HSE06 hybrid DFT run on hexagonal La2O3, vanadium-for-lanthanum substitution, charge +1, spin 1/2, about Cs symmetry, nucleus: La with 7 O at 2.36 to 2.64 Å, 4.0 Å from the atom with the most spin, mean of 2 alike (remark: hardly checked against measurements for such a metal; the isotropic part lacks core polarization) finished: ¹³⁹La A-tensor principal component (smallest in magnitude) = -0.86 MHz, intermediate-magnitude principal value of the ¹³⁹La hyperfine tensor = -0.96 MHz, largest-magnitude principal value of the HFC tensor A(¹³⁹La) = -2.06 MHz